Calculated properties

oxygen on Pd_ML/Ru(0001) exposed to 3 L O₂ at 350 K | kinetic Monte Carlo on BEEF-vdW (VASP) | coverage of adsorbed oxygen 0.00 ML
oxygen on the (0001) face of cobalt after a 30-langmuir dose of O₂ at 400 K | kinetic Monte Carlo on r²SCAN (VASP) | coverage of adsorbed oxygen 0.34 ML